DFT results

Q: What does r2SCAN meta-GGA give for the substitutional Ag-F pair (both on Cu sites) in Cu (Fm-3m) (108-site cell, d$_{pair}$ = 4.14 Å, site-to-site distance 4.37 Å, 2 host neighbors in common)?
A: The closest F-Cu contact is 2.21 Å and the F off-site displacement is 0.41 Å.

Q: What does transition-state theory on rev-vdW-DF2//r2SCAN+rVV10 give for the reaction O-H* + HfCp(NMe2)3 → O-Hf(C5H5)(NMe2)2* + HNMe2 (HfCp(NMe2)3 = (cyclopentadienyl)tris(dimethylamido)hafnium) at a full inhibitor layer of butyltrihydroxysilane (bound by Si(nBu)(OH)3 + H* → SiC4H11O2* + H2O; 2.8 per nm²) on amorphous SiO$_2$ surface with an OH density of 4.1 nm⁻² (surface cell area 1.45 nm², p = 10 Pa) (remark: not checked against measurements; an unconfirmed saddle; one patch of a glass that a learned potential made; the slab has a lower form; with estimated vibrations)?
A: The log10(k/s⁻¹) from the adsorbed state at 250 °C is -3.9.

Task: estimate the HSE06 hybrid DFT result for an O vacancy with added NH near the interface of amorphous Al2O3 on bixbyite In2O3(001) (0.0 Å into the bixbyite In2O3 from interface 1) (remark: one site in one model; this method missed its lab check).
Answer: isotropic N-14 hyperfine coupling constant of the atom with the largest spin density, charge state +1 25.2 MHz

Q: What does r2SCAN meta-GGA give for substitutional N on the O site in amorphous In-Zn-O (In:Zn = 1:2) (former O site (4 × Zn, originally 1.88, 1.92, 1.94, 2.12 Å), E$_F$ at CB edge, vs. 1/2 N$_2$ and 1/2 O$_2$) (remark: a learned potential made the glass; not checked against measurements, and a related check on crystals missed; a single hole may be bound too weakly; one site in one model)?
A: The defect formation energy, q = 0 is 4.47 eV.

Task: estimate the HSE06 hybrid DFT result for an O vacancy holding one H (charge 0; as H on metal; the missing O was bonded to 2 In and 1 Ga; nearest metals Ga at 1.8 Å, In at 2.2 Å, In at 2.4 Å, Ga at 3.3 Å and Zn at 3.3 Å) in low-density a-InGaZnO$_4$ model with ρ = 4.75 g·cm⁻³ (remark: not checked against measurements; a learned potential made the glass; it may ionize in a larger cell).
Answer: E(q) − [E(q+1) + E(q−1)]/2 (positive means charge state q is never stable) 0.60 eV

Q: What does r2SCAN on HSE06 geometries give for Si-site Pt (Pt$_{\mathrm{Si}}$) in β-Si$_3$N$_4$ (charge -1, spin 1/2, about C1 symmetry, nucleus: N with 2 Si at 1.66 to 1.67 Å and 1 Pt at 1.97 Å, 1.97 Å from the atom with the most spin)?
A: The ¹⁴N quadrupole coupling constant e²qQ/h is -2.02 MHz and the ∫(ρ↑ − ρ↓) dV over the atom's Voronoi cell is 0.056 electrons.

Task: estimate the HSE06 hybrid DFT result for an O vacancy near the interface of HfO2/SiO2 on Si(110) (1.0 Å into the amorphous SiO2 from interface 2, the first interface of SiO2 with HfO2, at a site bonded to 2 Hf + 1 Si) (remark: one site in one model; a metastable level; includes a wider rearrangement of the stack; this method missed its lab check).
Answer: +2/+1 trap level above the silicon valence band edge 0.31 eV, E$_C$ − E$_t$ (+2/+1, Si) 0.81 eV, ε(+2/+1) − E$_{VBM}$, a-SiO$_2$ 3.99 eV, trap depth below the conduction band of amorphous SiO$_2$, +2/+1 transition 3.48 eV, ε(+2/+1) − E$_{VBM}$, a-HfO$_2$ 3.17 eV and trap depth below the conduction band of amorphous HfO$_2$, +2/+1 transition 2.39 eV

Task: estimate the HSE06 on r2SCAN geometries result for an In atom (neighbours O at 2.01, 2.18, 2.25, 2.49 and 2.58 Å; H at 1.82 Å; nearest metal In at 3.04 Å; 1.82 Å from the defect) at an O vacancy holding two H (charge 0; as two H on metals; the missing O was bonded to 3 In; nearest metals In at 2.1 Å, In at 2.1 Å, In at 2.1 Å, Ga at 3.2 Å and Zn at 3.7 Å) in amorphous In-Ga-Zn oxide (In:Ga:Zn = 1:2:1) (remark: such values missed their lab check, which had only other elements; a learned potential made the glass).
Answer: ¹¹⁵In nuclear quadrupole coupling constant (C_Q) -459 MHz and asymmetry η$_Q$ of the quadrupole coupling tensor 0.51

Task: estimate the DFT-LDA result for wurtzite Al0.75Sc0.25N with Mg on 4.17% of the cation sites and Hf on 4.17% of the cation sites (stress-free, one quasi-random Al32Sc12Hf2Mg2N48 cell) (remark: the same calculation in r2SCAN+rVV10 missed its lab check).
Answer: in-plane optical dielectric constant (perpendicular to c) 5.30 and high-frequency dielectric constant parallel to the c axis 5.60

Task: estimate the r2SCAN-D4//ωB97X-D3(BJ) result for the reaction BCl$_2$(NSi$_2$H$_6$)(g) + e⁻ → BCl$_2$⁺(g) + NSi$_2$H$_6$(g) + 2e⁻ (remark: not checked against measurements).
Answer: reaction threshold energy from thermochemistry at 0 K 12.89 eV

Q: What does transition-state theory on PBE0-D3(BJ) give for the gas-phase reaction InMe2(OiPr) + H2O → InMe2(OH) + iPrOH (remark: not checked against measurements; the saddle lies below the separated products; the reactants first form a complex; the barrier from the reactants' complex may be much higher)?
A: The log10(k$_{obs}$/s⁻¹) under pseudo-first-order conditions, 100 Pa co-reactant, 400 °C is 6.3.

Q: What does r2SCAN+SOC + Boltzmann transport with a constant mean free path give for CaGa (Cmcm) (r2SCAN-relaxed structure, a < c < b) (remark: the same calculation in r2SCAN missed its lab check; the lattice has imaginary phonons at 295 K in one or more functionals; so anisotropic that a polycrystal's value can lie far from the mean)?
A: The single-band carrier concentration at 295 K from the absolute value of the mean R$_H$ is 1.33 ×10²² cm⁻³ and the Hall mobility per nm of mean free path at 295 K is 2.56 cm2/V·s.

Task: estimate the rev-vdW-DF2 result for the solid phase of W$_2$Br$_8$S$_2$ (P21/c phase, molecular solid, 2 formula units in each primitive cell) (remark: this method missed its lab check on differences between like compounds; melting and decomposition are ignored; the crystal's vibrations may need more k-points; this functional's sublimation energies depend on the pseudopotentials).
Answer: log10 vapour pressure (Pa) at 25 °C -2.6, log10 vapour pressure (Pa) at 75 °C -0.1, log10 vapour pressure (Pa) at 125 °C 1.8, log10 vapour pressure (Pa) at 175 °C 3.2 and sublimation point at 1 Torr 409 K

Task: estimate the ωB97M-V//ωB97X-D3(BJ) result for the gas-phase dissociation Ru(EtCp)Me(CO)⁺ → Ru(EtCp)(CO) + CH3⁺ (remark: not checked against measurements).
Answer: fragmentation energy at 0 K 5.20 eV

Task: estimate the r2SCAN meta-GGA result for a two-dimensional GeSe monolayer with the SnS-type lattice (at +1% biaxial strain, in a form with the polar displacement turned along the zigzag axis, on the polar form's lattice) (remark: not checked against measurements).
Answer: E − E$_{polar}$ 746.25 meV per 4-atom cell

Q: What does harmonic transition-state theory on optB88-vdW//rev-vdW-DF2 give for the dissociation step *CH$_3$C(O)NC → *CH$_3$CO + *CN on the (0001) facet of Ru (remark: the same calculation in rev-vdW-DF2 missed its lab check on barriers)?
A: The decadic logarithm of the forward rate coefficient in s⁻¹ at 200 °C is 2.8, the decadic logarithm of the forward rate coefficient in s⁻¹ at 300 °C is 4.5, the decadic logarithm of the forward rate coefficient in s⁻¹ at 400 °C is 5.8 and the log10 of the reverse rate coefficient in s⁻¹ per surface site at 300 °C, for unit coverages of the reacting species is 3.7.